{"compound": "orthorhombic LuSc3S3O4", "space_group": "Amm2, orthorhombic", "method": "optB86b-vdW", "remark": "doubtful: it includes the strain energy of another functional's geometry", "mixing energy relative to Lu4S3O4 and Sc4S3O4 in the Amm2 structure [meV per atom]": 16.68}